Computed values

clean α-Al2O3(1-102) surface, ordered monolayer of C6H6O (R-OH → RO* + H*, R = phenyl, H* on a surface anion), grafting density 4.11 molecules/nm², 2 per simulation cell by r2SCAN+rVV10 on rev-vdW-DF2 geometries (remark: this kind of calculation missed its lab check; such changes were mostly too negative) → work function change upon coating (vacuum level shift, no band bending) -0.15 eV
adsorbate-free Re(0001) surface, ordered monolayer of the phosphonic acid C4H11O3P (R-PO(OH)2 → RPO3H* + ½ H2, R = butyl), grafting density 3.81 molecules/nm², 1 per simulation cell by optB88-vdW on rev-vdW-DF2 geometries (remark: this kind of calculation missed its lab check; such changes were mostly too negative; noisy by about 0.05 eV) → work function difference (coated minus uncoated) -2.47 eV
clean rutile SnO2(110), ordered monolayer of the amine C8H19N (R-NH2 → RNH2*, R = octyl), grafting density 3.11 molecules/nm², 2 per simulation cell by BEEF-vdW on rev-vdW-DF2 geometries (remark: this kind of calculation missed its lab check; sensitive to the slab's thickness; such changes were mostly too negative) → work function change upon coating (vacuum level shift, no band bending) -2.45 eV
adsorbate-free W(110) surface, ordered monolayer of the phosphonic acid C7H9O3P (R-PO(OH)2 → RPO3H* + ½ H2, R = benzyl), grafting density 4.04 molecules/nm², 2 per simulation cell by BEEF-vdW on rev-vdW-DF2 geometries (remark: this kind of calculation missed its lab check; such changes were mostly too negative) → work function difference (coated minus uncoated) -2.36 eV
adsorbate-free Rh(111) surface, ordered monolayer of the alcohol C12H26O (R-OH → RO* + ½ H2, R = dodecyl), grafting density 4.6 molecules/nm², 2 per simulation cell by optB88-vdW on rev-vdW-DF2 geometries (remark: this kind of calculation missed its lab check; such changes were mostly too negative; noisy by about 0.05 eV) → work function difference (coated minus uncoated) -1.80 eV
bare tetragonal SrTiO3(001), TiO2-ended, ordered monolayer of the amine C12H27N (R-NH2 → RNH2*, R = dodecyl), 4.95 molecules per nm², 3 per cell by r2SCAN+rVV10 on rev-vdW-DF2 geometries (remark: this kind of calculation missed its lab check; such changes were mostly too negative) → work function change upon coating (vacuum level shift, no band bending) -2.89 eV
bare Al(111), ordered monolayer of the phosphonic acid C11H25O3P (R-PO(OH)2 → RPO3H* + ½ H2, R = undecyl), 4.15 molecules per nm², 2 per cell by rev-vdW-DF2 (remark: this kind of calculation missed its lab check; such changes were mostly too negative; a thicker slab binds a little more weakly) → work function difference (coated minus uncoated) -1.73 eV
4H-SiC (0001) bearing a single OH on each uppermost Si atom, ordered monolayer of the aminosilane C10H17NSi (O-H* + R-SiMe2(NMe2) → O-SiMe2R* + HNMe2, R = phenyl), grafting density 2.04 molecules/nm², 1 per simulation cell by optB88-vdW on rev-vdW-DF2 geometries (remark: this kind of calculation missed its lab check; on the hexagonally stacked one of this polytype's two terraces; such changes were mostly too negative; the uncoated slab has two close forms, which differ in work function; the reference surface relaxed to a lower form) → work function change upon coating (vacuum level shift, no band bending) -0.36 eV
adsorbate-free Au(111) surface, ordered monolayer of the carboxylic acid C11H5F17O2 (R-COOH → RCOO* + ½ H2, R = 1H,1H,2H,2H-perfluorodecyl), grafting density 3.43 molecules/nm², 1 per simulation cell by optB88-vdW on rev-vdW-DF2 geometries (remark: this kind of calculation missed its lab check; such changes were mostly too negative; noisy by about 0.05 eV; without the herringbone reconstruction) → work function difference (coated minus uncoated) 1.10 eV
bare ZrN(100), ordered monolayer of the amine C18H39N (R-NH2 → RNH2*, R = octadecyl), 3.82 molecules per nm², 2 per cell by rev-vdW-DF2 (remark: this kind of calculation missed its lab check; such changes were mostly too negative; its size may be too small, as electrons can leak through the layer) → work function difference (coated minus uncoated) -1.15 eV
adsorbate-free Ag(111) surface, ordered monolayer of the phosphonic acid C6H6F9O3P (R-PO(OH)2 → RPO3H* + ½ H2, R = 1H,1H,2H,2H-perfluorohexyl), grafting density 3.47 molecules/nm², 1 per simulation cell by rev-vdW-DF2 (remark: this kind of calculation missed its lab check; such changes were mostly too negative) → work function difference (coated minus uncoated) 1.17 eV
bare Ru(10-10), ordered monolayer of the thiol C8H18S (R-SH → RS* + ½ H2, R = octyl), 3.49 molecules per nm², 2 per cell by BEEF-vdW on rev-vdW-DF2 geometries (remark: this kind of calculation missed its lab check; such changes were mostly too negative) → work function difference (coated minus uncoated) -0.76 eV